First-principles data

crystal	symmetry	system	method	remark	result	expt.
BSe	P63/mmc	-	HSE06+D3	-	total magnetic moment per atom 0.00 μB/atom	-
Ca16HfSi7O32	Pm	-	PBE0	-	theoretical density 3.23 g/cm^3; decomposition energy ΔE_d (compound minus competing phases) 24 meV per atom	-
GdLiK2H6	Fm-3m	-	r2SCAN+rVV10	-	formation energy from the elements -0.33 eV per atom	-
NbAl3Ca3Si2O14	P321	(20-21) facet	DFT-r2SCAN	-	surface formation energy 1.32 J/m^2	-
RbInMo8O16	P-1	-	DFT-r2SCAN	-	theoretical density 5.68 g/cm^3; decomposition energy ΔE_d (compound minus competing phases) 65 meV per atom; cohesive energy of the solid 5.55 eV per atom	-
K6Rb8Si4Te3F24	R-3m	(0001) facet	DFT-r2SCAN	-	surface formation energy 0.14 J/m^2	-
HgCd2	P-3m1	(01-11) surface	r2SCAN+rVV10	-	work function 4.08 eV	-
MoHg24Mg7NSe31	R3m	-	r2SCAN+rVV10	the magnetic order is undecided	site magnetic moment (max.) 0.73 μ_B; volume magnetization μ_0M 0.00 T; magnitude of the spin polarisation P at the Fermi energy 0.00 %; lowest energy among non-FM spin configurations, referenced to FM -1 meV per magnetic atom	-
HfYGe	P4/nmm	(001) facet	DFT-r2SCAN	-	work function 2.81 eV	-
AlTaSc2C2	P6_3/mmc	-	DFT-r2SCAN	-	shear modulus 100 GPa; Young's modulus 242 GPa	-
NbNa3O4	P2/c	-	DFT-r2SCAN	-	total magnetic moment per atom 0.00 μB/atom	-
MgCaSiO4 olivine	-	-	r2SCAN+U ΔSCF, scaled to measurement	-	estimated position of the lowest-energy 4f–5d absorption of trivalent cerium 3.40 eV	-
ZrSn2O4	P21/c	-	DFT-HSE06	-	calculated band gap E_g 2.77 eV	-
CaZrN2	I41/amd	-	DFT-r2SCAN	-	theoretical density 5.03 g/cm^3; decomposition energy ΔE_d (compound minus competing phases) 90 meV per atom; cohesive energy of the solid 6.01 eV per atom	-
Hf15BiAcSr15O48	P1	-	r2SCAN0	-	volume per atom 13.7 Å3/atom	-
Al2Ca3As2Se2	R-3m	-	r2SCAN+rVV10	-	calculated band gap E_g 0.93 eV	-
Li4BaAs2	R-3m	(10-14) surface	r2SCAN+rVV10	-	surface formation energy 0.73 J/m^2	-
W8Ca7NaO31F	P1	-	r2SCANh	-	total magnetic moment per atom 0.00 μB/atom	-
PtBaSi3	I4mm	(101) facet	DFT-r2SCAN	-	surface formation energy 0.95 J/m^2	-
RuHg10PbSe4S8	P1	(1-21) facet	r2SCAN+rVV10	may be polar	surface formation energy 0.39 J/m^2	-
HfMg2O4	I4/mmm	-	DFT-HSE06	-	calculated band gap E_g 5.36 eV	-
Hf2Pt2SnGe	I-42d	(112) surface	r2SCAN+rVV10	-	surface formation energy 2.00 J/m^2	-
ZrHfMgLi2N4	P2/c	neutral N-site vacancy, N-rich conditions	DFT-r2SCAN	-	E_f 4.19 eV	-
ReDyK2O6	Fm-3m	(100) facet	DFT-r2SCAN	may be polar	surface formation energy 1.19 J/m^2	-
In2CdGeP4	I-4	-	r2SCAN+rVV10	-	shear modulus 36 GPa; Young's modulus 92 GPa	-
Si2B2O7	P2_1/c	-	DFT-r2SCAN	-	volume per atom 7.4 Å3/atom	-
Al6MgGeP8	Pmn2_1	-	DFT-r2SCAN	-	bulk modulus K 85 GPa	-
Pb4Zr3TiO12	I4mm	-	DFT-HSE06	-	formation energy from the elements -2.48 eV per atom	-
Ba2P	R-3m	-	r2SCAN+rVV10	-	bulk modulus K 14 GPa	-
spinel MgV2O4	Fd-3m	-	DFT-r2SCAN	-	theoretical density 4.27 g/cm^3; decomposition energy ΔE_d (compound minus competing phases) -20 meV per atom; cohesive energy of the solid 5.97 eV per atom	density = 4.31 g/cm³ (magnesiocoulsonite, spinel, natural mineral)
Cu8Ba8KP8	P2/m	-	r2SCAN+rVV10	-	formation energy from the elements -0.83 eV per atom	-
Sn4Hg5PbLi10Te20	I-4	Cu interstitial	r2SCAN+rVV10	with one Li atom pushed out of its site, may include the filling of a band	binding energy E_b of one inserted Cu atom -0.20 eV	-